First-principles data

MgZr2Ni9 (space group P4/mmm); DFT (r2SCAN); log moment slope with log volume: 1.29; hydrostatic bulk modulus: 173 GPa
SnBSe3 (space group P1); r2SCAN+rVV10; bulk modulus: 24 GPa
C11H13CuNO6 (space group P2_1); r2SCAN+rVV10; electron density of states mass: 5.8 m_e; effective density of conduction states at 300 K: 3.5e+20 per cm³; distance to the next conduction band of its spin: 0.00 eV; distance to the conduction bottom of the other spin: 2.00 eV; hole mass: 18 m_e; hole density of states mass: 11 m_e
NbCoZn2 (space group F-43m); DFT (r2SCAN); wavelength (dip in reflectance): 620 nm; reflectance (dip in reflectance): 56 %